Simulation summary

According to r2SCAN, the Si-Cd pair (Si$_{In}$–Cd$_{In}$) in InP (indium phosphide) (charge 0, Cs symmetry, local vibrational mode: the 8th highest of 8 found about its light atoms, in a phonon gap) (remark: further local modes may be missing) has a fractional contribution of the defect's silicon atom to the kinetic energy of the mode of 0.24, a fractional contribution to the mode kinetic energy from a P neighbour 2.28 Å away from the Si of the defect of 0.19, a fractional contribution to the mode kinetic energy from a P neighbour 2.31 Å away from the Si of the defect of 0.18, a fractional contribution to the mode kinetic energy from an In atom in the neighbourhood of the defect of 0.07, a fractional contribution to the mode kinetic energy from a Cd atom in the neighbourhood of the defect of 0.04 and a fraction of the mode's kinetic energy on a P atom 2.32 Å from the defect's Si atom (larger fraction of 2 such atoms) of 0.03.